First-principles data

According to vdW-DF2, orthorhombic RbLi₅O₆ (space group Imm2, #44) has a volume per atom of 12.1 Å3/atom.